Computed values

When hexagonal Cr₆Ga₃CN₂ (P6₃22) is calculated with r²SCAN, the mass per unit volume is 6.66 g cm⁻³, the decomposition energy (negative if stable) is 24 meV/atom, the E_coh per atom is 4.23 eV atom⁻¹ and the D(E_F) is 0.53 per eV per atom.